1. β-NaFeO2-type zinc germanium nitride: r2SCAN largest Pockels coefficient 0.24 pm/V, largest n3r 3.14 pm/V, largest n3r over the permittivity along the field 0.31 pm/V
2. anti-Ruddlesden-Popper Sr4Sb2O (I4/mmm): r²SCAN+rVV10 largest Pockels coefficient 0.00 pm/V, largest n3r 0.00 pm/V, largest n3r over the permittivity along the field 0.00 pm/V
3. tetragonal Be2SnGeP4 (I-4): r2SCAN largest Pockels coefficient 1.25 pm/V, largest n3r 38.3 pm/V, largest n3r over the permittivity along the field 3.36 pm/V
4. orthorhombic germanium(IV) sulfide (Fdd2): r²SCAN and r²SCAN+rVV10 largest Pockels coefficient 4.27 pm/V, largest n3r 43.1 pm/V, largest n3r over the permittivity along the field 6.78 pm/V
5. SnV4O12 (C2): r2SCAN largest Pockels coefficient 3.74 pm/V, largest n3r 28.9 pm/V, largest n3r over the permittivity along the field 3.28 pm/V
6. trigonal MgCdSeS (P3m1): r²SCAN and r²SCAN+rVV10 largest Pockels coefficient 1.77 pm/V, largest n3r 19.3 pm/V, largest n3r over the permittivity along the field 2.51 pm/V
7. orthorhombic TiP2S6 (Fdd2): r²SCAN and r²SCAN+rVV10 largest Pockels coefficient 9.17 pm/V, largest n3r 171 pm/V, largest n3r over the permittivity along the field 12.6 pm/V
8. BaCu2SnSeS3 (P1): r²SCAN and r²SCAN+rVV10 largest Pockels coefficient 9.48 pm/V, largest n3r 155 pm/V, largest n3r over the permittivity along the field 15.7 pm/V
9. tetragonal magnesium germanium phosphide (I-42d): r2SCAN largest Pockels coefficient 3.54 pm/V, largest n3r 86.1 pm/V, largest n3r over the permittivity along the field 8.12 pm/V
10. hexagonal RbGe3NbO9 (P-6c2): r2SCAN largest Pockels coefficient 0.89 pm/V, largest n3r 4.67 pm/V, largest n3r over the permittivity along the field 0.55 pm/V
11. monoclinic Sr6Y2Al4O15 (C2): r2SCAN largest Pockels coefficient 1.94 pm/V, largest n3r 11.3 pm/V, largest n3r over the permittivity along the field 0.53 pm/V
12. Ca3Al3SbSi2O14 (P321): r2SCAN largest Pockels coefficient 1.33 pm/V, largest n3r 6.73 pm/V, largest n3r over the permittivity along the field 0.50 pm/V
13. AsS5F (P1): r²SCAN and r²SCAN+rVV10 largest Pockels coefficient 6.45 pm/V, largest n3r 68.8 pm/V, largest n3r over the permittivity along the field 13.1 pm/V
14. Na5Y4Si4O16F (I-4): r2SCAN largest Pockels coefficient 0.34 pm/V, largest n3r 1.74 pm/V, largest n3r over the permittivity along the field 0.14 pm/V
15. rhombohedral Cs4SrSn3Se9 (R3): r²SCAN and r²SCAN+rVV10 largest Pockels coefficient 7.38 pm/V, largest n3r 80.3 pm/V, largest n3r over the permittivity along the field 8.93 pm/V
16. orthorhombic Sc3BO6 (Cmc21): r2SCAN largest Pockels coefficient 2.12 pm/V, largest n3r 17.8 pm/V, largest n3r over the permittivity along the field 1.07 pm/V